First-principles data

1. Sc10Sn3Te3 in No. 189: r2SCAN meta-GGA elongation ratio of the Wulff shape 1, ECS flatness 1.101, surface area fraction of the dominant form on the equilibrium crystal shape 52 %, Wulff-averaged surface energy 0.92 J m-2, 5 nm particle formation energy -0.686 eV/atom, sphericity (Wulff construction) 0.93
2. NiRhAs6 in Pmmn: r2SCAN meta-GGA elongation ratio of the Wulff shape 1.01, ECS flatness 1.009, Wulff-averaged surface energy 0.87 J m-2, 5 nm particle formation energy -0.196 eV/atom, sphericity (Wulff construction) 0.93